Simulation summary

formula; system; method; remark; substitutional energy [eV]
gamma′-Co3Nb; point defect Zr_Nb, 1 of 8 replaced; DFT (PBE); doubtful: it includes the strain energy of another functional's geometry; 0.04